Calculated properties

Within DFT-PBEsol, the (100) surface of Fe-Pt-Ni compound Fe6PtNi2 in C2/m (t_film = 10.5 Å) is found to have a nearest-neighbor distance averaged over all atoms of 2.455 Å, a slab thickness d between the centres of the outermost atoms of 9.769 Å and a shortest interatomic distance of 2.378 Å.